Calculated properties

compound & symmetry & system & functional & donor ionization energy of the anion vacancy relative to the conduction band edge from DD-RSH-CAM [eV] & defect acceptor level above the VBM (DD-RSH-CAM) [eV] & distance of the deepest charge transition level from the closer band edge, calculated with DD-RSH-CAM [eV] \\
\hline
SrP$_{2}$N$_{4}$ & P2$_{1}$, no. 4 & N monovacancy & the study of a defect in DD-RSH-CAM (on r²SCAN's structures) & 3.38 & 3.24 & 3.24 \\